First-principles data

Task: estimate the transition-state theory on ωB97M-V//r²SCAN+rVV10 (no better than guessing on published processes) result for the initial uptake of dichlorobis(cyclopentadienyl)hafnium with no inhibitor on NH$_{2}$/NH-terminated a-Si$_{3}$N$_{4}$ (4.3 and 4.3 nm⁻², respectively) versus OH-terminated a-SiO$_{2}$ (4.1 nm⁻²) (precursor at 10 Pa) (remark: r2SCAN+rVV10 missed its lab check on sticking probabilities; first steps on ideal surfaces, not a film's selectivity; one patch of a glass that a learned potential made; the limits are for a further step that takes 1 s or no time; the reference surface relaxed to a lower form; the slab has a lower form; this approach missed its lab check on selectivity; uptake on SiO2 may be too low).
Answer: lower limit of log10 of the uptake rate on Si3N4 over that on SiO2 (150 °C) -6.9 and upper limit of log10 of the uptake rate on Si3N4 over that on SiO2 (150 °C) -4.7